Simulation summary

According to r2SCAN+rVV10, cubic Nb₃Rh in Pm-3n has a formation energy of -0.31 eV per atom. At the DFT (r2SCAN) level, Sc in dilute solid solution in A15 niobium-germanium shows a ΔH_sol(Sc) of 0.06 eV, an E_sol(Sc) at the solubility limit of 0.70 eV and a Sc impurity relaxation volume Ω_rel of 6.2 Å³.